AlB3N4 [Pm, monoclinic] by GFN1-xTB (tight binding) -> calculated E_g (direct) 0.854 eV
WMoSSe3 [P3m1, trigonal], (0001)-plane biaxial strain: -3% by PBE+D3(BJ) -> electron band mass 0.47 m_0
Cs2PtAuO6 [Fm-3m], on the lattice of Cs2PtAuF6 by PBE -> electronic density of states near the Fermi level (within about 0.2 eV) 1.639 states/eV per atom
Pb3S2Se [P-3m1, trigonal] by r2SCAN -> mean atomic volume 28 A^3/atom